DFT results

According to LDA, the (100) surface of GaO [Immm] (9.8 Å film) has a VBM depth below vacuum of 5.08 eV. According to HSE12, a Bi4SeTe5(010) slab [C2/m] (film 8.7 angstroms in thickness) has a VBM depth below vacuum of 5.37 eV. At the r²SCAN level, the (001) surface of BaMoO4 [P21/m] (14.9 Å film) shows a VBM depth below vacuum of 5.96 eV. According to HSE, a MgCdZnS3(10-10) slab [P63mc] (film 6.9 angstroms in thickness) has a VBM depth below vacuum of 5.07 eV. According to HSE, a Sr2Bi2O2S3(010) slab [C2/m] (film 4.0 angstroms in thickness) has a VBM depth below vacuum of 5.92 eV. At the HSE level, the (11-20) surface of Cd3ZnS2Te2 [P3m1] (4.3 Å film) shows a VBM depth below vacuum of 6.40 eV. According to GGA-PBEsol, the (101) surface of BaPbCl4 [P4/mmm] (8.2 Å film) has a VBM depth below vacuum of 6.77 eV. At the LDA level, a MgPbSnS3(11-20) slab [P3m1] (film 4.0 angstroms in thickness) shows a VBM depth below vacuum of 5.29 eV. According to vdW-DF3-opt2, a freestanding sheet of TiSnPtSe6 [P312] (N = 4 layers) has a VBM depth below vacuum of 5.89 eV. According to vdW-DF2, a freestanding sheet of InSiTe3 [P-31m] (1 layer thick) has a VBM depth below vacuum of 5.65 eV. According to r²SCAN, a SrAs(11-20) slab [P-6m2] (film 9.6 angstroms in thickness) has a VBM depth below vacuum of 2.35 eV. At the LDA level, a sheet of AuAlClBr3 (remark: doubtful) shows a VBM depth below vacuum of 6.87 eV. According to r²SCAN, a CsSnSb(110) slab [C2/m] (film 8.4 angstroms in thickness) has a VBM depth below vacuum of 3.68 eV. At the revTPSS level, a Bi3InTe6(110) slab [Cmc21] (film 9.6 angstroms in thickness) shows a VBM depth below vacuum of 5.47 eV. According to r²SCAN, a SrSnS2(100) slab [Pmn21] (film 10.4 angstroms in thickness) has a VBM depth below vacuum of 3.86 eV. At the r²SCAN level, an AuCoS2(11-20) slab [P63/mmc] (film 6.6 angstroms in thickness) shows a VBM depth below vacuum of 5.59 eV. According to GGA-PBEsol, a (001) film of BaMgS2 (about 9 Å thick (on the ordered crystal's own axes), with Ca for the outermost Ba) has a VBM depth below vacuum of 5.07 eV. At the r²SCAN level, a CsKNa2Te2(10-10) slab [P-3m1] (film 9.3 angstroms in thickness) shows a VBM depth below vacuum of 4.01 eV. According to GGA-PBEsol, an InAlS2(010) slab [Ima2] (film 9.0 angstroms in thickness) has a VBM depth below vacuum of 5.50 eV. At the LDA level, the (010) surface of K2ZrF6 [C2/c] (11.4 Å film) shows a VBM depth below vacuum of 7.41 eV. At the mBEEF level, an Ag2In2GeO6(110) slab [C2/m] (film 9.4 angstroms in thickness) shows a VBM depth below vacuum of 5.09 eV. According to HSE12s, a sheet of PVS4 [C2/m] (1 layer) (remark: doubtful) has a VBM depth below vacuum of 6.59 eV. According to BEEF-vdW, a KNa2VSe4(100) slab [I-42m] (film 3.7 angstroms in thickness) has a VBM depth below vacuum of 5.52 eV. At the HISS level, the (11-20) surface of SrNiTeO6 [P312] (10.0 Å film) (remark: doubtful: the cells may be in different spin or electronic states, so their differences needn't come from the stated change) shows a VBM depth below vacuum of 8.24 eV. According to r²SCAN, a EuFCl(100) slab [P4/nmm] (film 10.1 angstroms in thickness) has a VBM depth below vacuum of 2.09 eV. According to HISS, the (110) surface of thortveitite-type Ca2As2O7 [C2/m] (16.6 Å film) (remark: doubtful: the cells may differ in a second way, such as a distortion that only some of them made, so their differences needn't come from the stated change) has a VBM depth below vacuum of 8.53 eV. According to HSE06@PBE, the (010) surface of HfGeO4 [Cmmm] (6.6 Å film) has a VBM depth below vacuum of 8.81 eV. According to SOGGA, a TlSbO4(010) slab [Cmmm] (film 10.8 angstroms in thickness) has a VBM depth below vacuum of 7.22 eV. At the HSE12s level, a sheet of Y2GeCl2 [R-3m] (2 layers) shows a VBM depth below vacuum of 4.46 eV. According to mBEEF, a Pb3SeTe2(010) slab [C2/c] (film 13.4 angstroms in thickness) has a VBM depth below vacuum of 5.01 eV. According to GGA-PBEsol, a zircon-type TmVO4(100) slab (film 3.5 angstroms in thickness) has a VBM depth below vacuum of 6.39 eV. According to r²SCAN, the (110) surface of AgAlTe2 [Pmn21] (7.9 Å film) has a VBM depth below vacuum of 5.76 eV.